DFT results

An In atom (neighbours O at 2.05, 2.14, 2.19, 2.20 and 2.54 Å; H at 1.86 Å; nearest metal In at 3.13 Å; 1.86 Å from the defect) at interstitial H (charge -1; as H on metal; nearest metals In at 1.9 Å, In at 1.9 Å, In at 2.7 Å, In at 2.7 Å and In at 3.4 Å) in a-In2O3 was studied in r2SCAN (remark: such values missed their lab check, which had only other elements; a learned potential made the glass; usually not the lowest form at this charge; includes a lasting rearrangement of the glass; the sign means little, as η is near 1), where its ¹¹⁵In quadrupole coupling C_Q (eQV_zz/h) equals 221 MHz and its electric-field-gradient (EFG) asymmetry η equals 0.93. An In atom (bonded to 5 O; 2.21 Å from the defect) at an O vacancy (charge +2; the missing O was bonded to 3 In; nearest metals In at 2.1 Å, In at 2.2 Å, In at 2.2 Å, Zn at 3.0 Å and In at 3.2 Å) in a-InGaZnO4 was studied in LAK on r²SCAN geometries (remark: such values missed their lab check, which had only other elements; a learned potential made the glass), where its ¹¹⁵In quadrupole coupling C_Q (eQV_zz/h) equals -233 MHz. An In atom (bonded to 6 O; 3.65 Å from the defect) at an O vacancy holding one H (charge -1; as H on metal; the missing O was bonded to 2 In and 2 Zn; nearest metals Zn at 1.8 Å, In at 2.0 Å, In at 2.3 Å, Zn at 2.4 Å and Zn at 3.3 Å) in amorphous ternary oxide containing indium and zinc in a mole ratio of 1 to 3 was studied in HSE06 on r²SCAN geometries (remark: such values missed their lab check, which had only other elements; a learned potential made the glass; it may ionize in a larger cell; metals trap two of the electrons, and in HSE06 such forms are almost never as stable as charge +1), where its ¹¹⁵In quadrupole coupling C_Q (eQV_zz/h) equals 117 MHz. An In atom (with a share of the trapped electrons; neighbours O at 2.13, 2.13 and 2.49 Å; nearest metal In at 2.95 Å; 2.92 Å from the defect) at interstitial H (charge -1; as a hydroxyl; nearest metals In at 2.7 Å, In at 2.7 Å, In at 2.9 Å, In at 3.0 Å and Ga at 3.0 Å) in amorphous In-Ga-Zn-O (In:Ga:Zn = 3:1:1) was studied in LAK on r²SCAN geometries (remark: such values missed their lab check, which had only other elements; a learned potential made the glass; metals trap two of the electrons, and in HSE06 such forms are almost never as stable as charge +1), where its ¹¹⁵In quadrupole coupling C_Q (eQV_zz/h) equals 381 MHz and its electric-field-gradient (EFG) asymmetry η equals 0.56. Within LAK on r²SCAN geometries, an In atom (bonded to 6 O at 2.07 to 2.33 Å) in amorphous In-Ga-Zn-O (In:Ga:Zn = 2:1:1) (defect-free, quenched sample 2) (remark: such values missed their lab check, which had only other elements; a learned potential made the glass) is found to have a ¹¹⁵In quadrupole coupling C_Q (eQV_zz/h) of 199 MHz. An In atom (bonded to 5 O and 1 H; to 5 O without the defect; 2.43 Å from the defect) at interstitial H (charge -1; as H on metal; nearest metals In at 1.9 Å, In at 2.0 Å, In at 2.4 Å, Ga at 2.7 Å and Ga at 3.2 Å) in amorphous In-Ga oxide (In:Ga = 2:1) was studied in HSE06 on r²SCAN geometries (remark: such values missed their lab check, which had only other elements; a learned potential made the glass; usually not the lowest form at this charge), where its ¹¹⁵In quadrupole coupling C_Q (eQV_zz/h) equals 276 MHz. An In atom (bonded to 5 O; to 6 O without the defect; 2.62 Å from the defect) at an O vacancy (charge 0; the missing O was bonded to 2 In and 1 Ga; nearest metals Ga at 1.6 Å, In at 2.0 Å, In at 2.6 Å, In at 2.9 Å and In at 3.7 Å) in amorphous ternary oxide containing indium and gallium in a mole ratio of 3 to 1 was studied in HSE06 on r²SCAN geometries (remark: such values missed their lab check, which had only other elements; a learned potential made the glass), where its ¹¹⁵In quadrupole coupling C_Q (eQV_zz/h) equals 244 MHz. Within LAK on r²SCAN geometries, an In atom (bonded to 5 O at 2.06 to 2.13 Å) in amorphous In-Ga-Zn-O (In:Ga:Zn = 10:1:1) (defect-free, quenched sample 1) (remark: such values missed their lab check, which had only other elements; a learned potential made the glass) is found to have a ¹¹⁵In quadrupole coupling C_Q (eQV_zz/h) of 248 MHz. An In atom (bonded to 5 O at 2.09 to 2.26 Å) in amorphous ternary oxide containing indium and zinc in a mole ratio of 5 to 1 (defect-free, quenched sample 2) was studied in r²SCAN with semicore states (remark: such values missed their lab check, which had only other elements; a learned potential made the glass), where its ¹¹⁵In quadrupole coupling C_Q (eQV_zz/h) equals 231 MHz. An In atom (bonded to 5 O; 3.16 Å from the defect) at interstitial H (charge +1; as a hydroxyl; nearest metals Ga at 2.4 Å, In at 2.6 Å, Zn at 2.6 Å, Ga at 2.8 Å and In at 3.1 Å) in amorphous In-Ga-Zn-O (In:Ga:Zn = 3:2:1) was studied in HSE06 on r²SCAN geometries (remark: such values missed their lab check, which had only other elements; a learned potential made the glass), where its ¹¹⁵In quadrupole coupling C_Q (eQV_zz/h) equals 124 MHz. Within r2SCAN, an In atom (with a share of the trapped electrons; neighbours O at 2.13, 2.17 and 2.24 Å; nearest metal Zn at 2.61 Å; 1.51 Å from the defect) at an O vacancy (charge 0; the missing O was bonded to 1 In, 1 Ga and 2 Zn; nearest metals In at 1.5 Å, Zn at 2.2 Å, Zn at 2.3 Å, Ga at 2.7 Å and Zn at 3.5 Å) in amorphous In-Ga-Zn-O (In:Ga:Zn = 1:1:2) (remark: such values missed their lab check, which had only other elements; a learned potential made the glass) is found to have a ¹¹⁵In quadrupole coupling C_Q (eQV_zz/h) of -398 MHz and an electric-field-gradient (EFG) asymmetry η of 0.60. Within HSE06 on r²SCAN geometries, an In atom (bonded to 4 O and 1 H; to 5 O without the defect; 1.98 Å from the defect) at an O vacancy holding one H (charge +1; as H on metal; the missing O was bonded to 2 In, 1 Ga and 1 Zn; nearest metals Ga at 1.7 Å, In at 2.1 Å, In at 2.6 Å, Zn at 2.6 Å and Ga at 3.7 Å) in amorphous In-Ga-Zn-O (In:Ga:Zn = 1:3:2) (remark: such values missed their lab check, which had only other elements; a learned potential made the glass) is found to have a ¹¹⁵In quadrupole coupling C_Q (eQV_zz/h) of -354 MHz. Within r²SCAN with semicore states, an In atom (bonded to 5 O at 2.05 to 2.37 Å) in amorphous In-Ga-Zn oxide (In:Ga:Zn = 3:1:2) (defect-free, quenched sample 7) (remark: such values missed their lab check, which had only other elements; a learned potential made the glass) is found to have a ¹¹⁵In quadrupole coupling C_Q (eQV_zz/h) of 242 MHz. An In atom (bonded to 6 O; 2.77 Å from the defect) at interstitial H (charge -1; as a hydroxyl; nearest metals Zn at 2.3 Å, In at 2.6 Å, In at 2.8 Å, Zn at 2.9 Å and In at 2.9 Å) in amorphous In-Ga-Zn-O (In:Ga:Zn = 5:1:6) was studied in LAK on r²SCAN geometries (remark: such values missed their lab check, which had only other elements; a learned potential made the glass; it may ionize in a larger cell; metals trap two of the electrons, and in HSE06 such forms are almost never as stable as charge +1), where its ¹¹⁵In quadrupole coupling C_Q (eQV_zz/h) equals 237 MHz. An In atom (bonded to 6 O at 2.13 to 2.41 Å) in amorphous In-Ga-Zn-O (In:Ga:Zn = 4:2:3) (defect-free, quenched sample 6) was studied in r2SCAN (remark: such values missed their lab check, which had only other elements; a learned potential made the glass), where its ¹¹⁵In quadrupole coupling C_Q (eQV_zz/h) equals 160 MHz and its electric-field-gradient (EFG) asymmetry η equals 0.76.